Computed values

| compound | symmetry | system | functional | result |
|---|---|---|---|---|
| NiPd₂Zn | Fm3̄m | constrained to the NiAu₂Zn lattice | PBEsol+DMFT | highest long-lived on-site d-electron moment in the paramagnetic (PM) phase 0.907 Bohr magnetons; maximum instantaneous local moment of a d shell 1.035 Bohr magnetons |
| Ir₂PtRh | Pmm2 | - | PBEsol+DMFT | highest long-lived on-site d-electron moment in the paramagnetic (PM) phase 0.112 Bohr magnetons; maximum instantaneous local moment of a d shell 1.281 Bohr magnetons; mass enhancement factor 1.058 |